SiBrI(ads) → SiI(ads) + Br(ads) on C54-TiSi₂(131) (Si/Ti termination, a < b < c)
functional: harmonic transition-state theory on RPBE//rev-vdW-DF2
remark: a bond is so stretched that an adsorbate may be little more than its pieces; the barrier may be far too high, as the path may not begin at the reactant's lowest pose; the saddle is mainly another motion than the bond's breaking
log10 of the forward rate constant in s⁻¹ (200 °C): 4.8
log10 of the forward rate constant in s⁻¹ (300 °C): 6.2
log10 of the forward rate constant in s⁻¹ (400 °C): 7.1

t-HfO₂ (100) slab in vacuum (P42/nmc, 8 cation layers), indexed on a 3.6 × 3.6 × 5.2 Å cell, with 3 × (O added as a peroxide) on each face per 37 Å² cell
functional: PBEsol on r2SCAN+rVV10 geometries
remark: not checked against measurements; it may have no barrier to the lower form; only metastable
surface energy (mean of both faces, relative to the crystal and free O2 at 0 K): 2.03 J/m²
energy relative to the bulk monoclinic (P21/c) phase and free O2 at 0 K: 716.6 meV per cation
magnitude of the difference between its faces' vacuum levels: 0.37 eV

RhAl (CsCl prototype), Σ5 (310)[001] symmetric tilt GB, Ru on Al site, substituting on the most compressed Al site, one solute atom per 0.84 nm²
functional: DFT (r2SCAN)
remark: not checked against measurements; a lower, rearranged form isn't counted
segregation energy from a substitutional site in bulk RhAl (negative if bound): -0.01 eV

methyl-functionalized amorphous SiO₂ (model of SiOCH) with 2.8 Si-CH₃/nm² and 1.4 OH/nm², reaction O-H* + Ru(acac)3 → O-Ru(acac)2* + Hacac (Ru(acac)3 = tris(acetylacetonato)ruthenium) at a full inhibitor layer of acetic acid (bound by AcOH + OH* → C2H3O2* + H2O; 0.7 per nm²), 1.45 nm² cell, gas at 10 Pa
functional: transition-state theory on rev-vdW-DF2//r2SCAN+rVV10
remark: not checked against measurements; crowded by its periodic images; one patch of a glass that a learned potential made; the slab may have a lower form; with estimated vibrations
Arrhenius activation energy of the reaction from the adsorbed state (250 °C): 2.35 eV
log10 of the rate constant of the reaction from the adsorbed state in s⁻¹ (250 °C): -12.1

InGaZnO₄ (amorphous, low density, 4.75 g/cm³), O atom (bonded to 3 In and 1 Ga; to 3 In without the defect; 3.57 Å from the defect) at interstitial H (charge -1; as a hydroxyl; nearest metals Zn at 2.5 Å, In at 2.9 Å, Ga at 3.3 Å, Ga at 3.4 Å and Zn at 3.6 Å)
functional: DFT (r2SCAN)
remark: not checked against measurements; a learned potential made the glass; it may ionize in a larger cell; metals trap two of the electrons, and in HSE06 such forms are almost never as stable as charge +1; without the cell's charged background, about 0.2 eV higher per unit of positive charge; with the core hole its sign may differ
initial-state O 1s binding-energy shift (relative to its element's mean in the defect-free film): -0.53 eV
initial-state O 1s binding-energy shift (relative to the same atom without the defect): -0.36 eV

bixbyite-phase In₂O₃(111) after hydroxylation, with 3.4 OH/nm² in bridging positions, surface O atom (bonded to H and In, and to Hf of the adsorbate; 0.8 Å above the adsorbate-free surface's top heavy atom) beside the adsorbed product of the step O-H* + Hf(NMe2)4 → O-Hf(NMe2)3* + HNMe2, coverage 0.56 per nm²
functional: r2SCAN ΔSCF on r2SCAN+rVV10 geometries
remark: its lab check passed, but had no case like this; the product may have lower forms
core-level O 1s binding energy (from the vacuum level of the adsorbate-free surface, calibrated to one measured line): 535.70 eV
core-level O 1s binding-energy shift (relative to the substrate's own line): 1.83 eV
initial-state part of the O 1s shift (relative to the substrate's own line): 0.51 eV
final-state (screening) part of the O 1s shift (relative to the substrate's own line): 1.32 eV

reaction Ru(CH2CHCHCH2)(PhEt)* → Ru(PhEt)* + CH2CHCHCH2* on Ru(10-11), PhEt: ethylbenzene
functional: optB88-vdW//rev-vdW-DF2
remark: the same calculation in rev-vdW-DF2 missed its lab check; the barrier may be far too high, as the path may not begin at the reactant's lowest pose; the saddle is mainly another motion than the bond's breaking
activation barrier from the adsorbed reactant: 0.53 eV
energy of the transition state relative to the gas-phase reactant: -4.31 eV

NH₂/NH-terminated a-Si₃N₄ (4.3 NH₂ nm⁻², 4.3 NH nm⁻²), N atom (bonded to 2 C and Mo, and to Si of the surface) of intact adsorbed Mo(NMe2)4, coverage 0.86 per nm²
functional: PBEsol ΔSCF on r2SCAN+rVV10 geometries
remark: its lab check passed, but had no case like this; one small patch, and a learned potential made the glass; the surface is metastable, as it has a lower form; partly dissociated, with a bond stretched by over 18%; a bond of the surface opens
core-level N 1s binding energy (from the vacuum level of the adsorbate-free surface, calibrated to one measured line): 403.62 eV
core-level N 1s binding-energy shift (relative to the substrate's own line): 2.45 eV

WF₆ adsorbed on the clean, buckled-dimer Ge(100)-p(2×2) surface, coverage 0.78 per nm², intact
functional: ωB97M-V//r2SCAN+rVV10
remark: the same calculation in r2SCAN+rVV10 missed its lab check; partly dissociated, with a bond stretched by over 18%
adsorption energy (negative if bound): -0.89 eV

silicon, Re at an interstitial site, net spin 1 μB at charge 0 and 2 μB at charge -1
functional: DFT (r2SCAN)
remark: the spin is unsure; such barriers missed their lab check, and real ones can be far lower
classical capture barrier from the configuration-coordinate curves (electron capture at charge 0): 0.00 eV
Marcus capture barrier (electron capture at charge 0): 0.00 eV

Ag impurity at the Σ9 (114)[1-10] symmetric tilt grain boundary in body-centered cubic Mo, one solute atom per 0.84 nm²
functional: RPBE
remark: only its sign in r2SCAN was checked against measurements
Rice-Wang change in the work of separation per solute atom (negative if embrittling) (solute left where the cleavage finds it): -0.94 eV